DFT results

| Crystal | Space group | Case | Method | Remark | Result |
|---|---|---|---|---|---|
| Sc7Fe2Te2 | Imm2, orthorhombic | - | PBEsol | - | density 5.033 g/cm³; mean distance to the nearest neighbour 2.666 Å; lattice constant a 3.640 Å; lattice constant b 14.41 Å; lattice constant c 8.575 Å; mean distance from the Fe site to its 7 nearest neighbours 2.636 Å |
| Rb3LiAg2Bi2 | Pm | - | PET-OMat-S (machine-learned potential) | - | volume 38.0 Å³ per atom |
| Zr2SeS | P-3m1, trigonal | - | MACE-MPA-0 (machine-learned potential) | without LO-TO splitting | highest zone-center phonon 316 cm⁻¹ |
| B2PAs | P3m1, trigonal | under biaxial strain of +2.4% in the (0001) plane | PET-OMat-S (machine-learned potential) | - | volume 13.5 Å³ per atom |
| MgHg2Zn3Te6 | Pmm2, orthorhombic | at p = 4 GPa | HSE06 | - | lattice constant a 4.360 Å; lattice constant b 4.368 Å; lattice constant c 18.55 Å; density 6.519 g/cm³; mean distance to the nearest neighbour 2.650 Å; shortest distance from Te to its first shell of neighbours 2.608 Å |
| ZrTa3O6 | R-3, rhombohedral | - | r2SCAN | - | volume 14.0 Å³ per atom |
| TiNi2Si6 | P-3m1 | - | r2SCAN | - | lattice constant a 3.695 Å; lattice constant c 10.70 Å; density 4.379 g/cm³; mean distance to the nearest neighbour 2.340 Å |
| Pt3Ag2Cu2 | C2/m, monoclinic | - | r2SCAN | - | elastic Debye temperature 241.4 K |